First-principles data

crystal & functional & remark & result \\
\hline
cubic TaN(100)/cubic Mo$_{3}$Al$_{2}$C(100) interface & r²SCAN+rVV10 & - & W$_{sep}$ 3.77 J/m2; shortest film–substrate distance 2.02 Å; work function difference (TaN minus Mo$_{3}$Al$_{2}$C) -1.17 eV \\
cubic MgS(100)/monoclinic SrBi$_{2}$O$_{4}$(100) interface & r²SCAN+rVV10 & - & W$_{sep}$ 0.340 J/m2; shortest film–substrate distance 2.10 Å; interface dipole 1.47 eV \\
cubic Mo$_{3}$Ge(100)/cubic K(100) interface & r²SCAN+rVV10 & - & W$_{sep}$ 1.15 J/m2; shortest film–substrate distance 3.35 Å; work function difference (Mo$_{3}$Ge minus K) 2.58 eV \\
orthorhombic MoO$_{3}$(100)/cubic SnTe(110) interface & r²SCAN+rVV10 & - & W$_{sep}$ 0.355 J/m2; shortest film–substrate distance 2.37 Å; interface dipole 1.89 eV \\
tetragonal Ga$_{2}$Te$_{5}$(100)/cubic CaF$_{2}$(111) interface & r²SCAN+rVV10 & - & W$_{sep}$ 0.200 J/m2; shortest film–substrate distance 3.29 Å; interface dipole 0.0210 eV \\
cubic Au(111)/monoclinic Ta$_{2}$Te$_{3}$(20$\bar{1}$) interface & r²SCAN+rVV10 & - & W$_{sep}$ 0.812 J/m2; shortest film–substrate distance 2.80 Å; work function difference (Au minus Ta$_{2}$Te$_{3}$) 0.469 eV \\
cubic CaO(100)/tetragonal AgInS$_{2}$(110) interface & r²SCAN+rVV10 & - & W$_{sep}$ 0.584 J/m2; shortest film–substrate distance 2.15 Å; interface dipole -2.25 eV \\
P-6m2 MoP(10-11) on Pbcn W2C(101) & r²SCAN+rVV10 & - & W$_{sep}$ 4.19 J/m2; shortest film–substrate distance 2.20 Å; work function difference (MoP minus W$_{2}$C) -0.0680 eV \\
monoclinic CoGe(100)/tetragonal GeO$_{2}$(110) interface & r²SCAN+rVV10 & this method failed a lab check: work of separation & W$_{sep}$ 1.19 J/m2 \\
cubic BaF$_{2}$(110)/orthorhombic InS(010) interface, fit 4 & r²SCAN+rVV10 & - & W$_{sep}$ 0.462 J/m2; shortest film–substrate distance 2.09 Å; interface dipole -2.29 eV \\
orthorhombic MgGeN$_{2}$(010)/hexagonal AlN(11$\bar{2}$0) interface & r²SCAN+rVV10 & - & W$_{sep}$ 4.70 J/m2; shortest film–substrate distance 1.85 Å; interface dipole -0.375 eV \\
monoclinic TaSb$_{2}$(001)/cubic Ti$_{3}$InN(110) interface & r²SCAN+rVV10 & - & W$_{sep}$ 3.60 J/m2; shortest film–substrate distance 2.50 Å; work function difference (TaSb$_{2}$ minus Ti$_{3}$InN) 0.283 eV \\